Simulation summary

a-InGaZnO₄ obtained at a quenching rate of 270 K ps⁻¹, Ga atom (bonded to 4 O; 3.54 Å from the defect) at interstitial H (charge -1; as a hydroxyl; nearest metals Ga at 2.2 Å, Ga at 2.3 Å, Ga at 2.6 Å, Zn at 2.7 Å and Ga at 2.8 Å); DFT (r2SCAN) (remark: such values missed their lab check; a learned potential made the glass; metals trap two of the electrons, and in HSE06 such forms are almost never as stable as charge +1; includes a lasting rearrangement of the glass); quadrupole coupling C_Q of ⁷¹Ga: 11.5 MHz; field-gradient asymmetry η: 0.85